We ran r²SCAN+rVV10 on TlCaPuBr6 (P-31c) and found that its saturation magnetisation μ_0M_s is 0.18 T.
When VSn (P6/mmm) is calculated with DFT-r2SCAN, the saturation magnetisation μ_0M_s is 0.12 T and the spin polarization of the density of states at the Fermi level is -12 %.